{"compound": "KWSbO6(100) surface", "space_group": "Ima2", "method": "r2SCAN", "surface energy σ [J m⁻²]": 1.12}
{"compound": "Rh2CoSn", "space_group": "I4/mmm", "system": "(112) surface", "method": "r2SCAN", "surface energy σ [J m⁻²]": 1.53}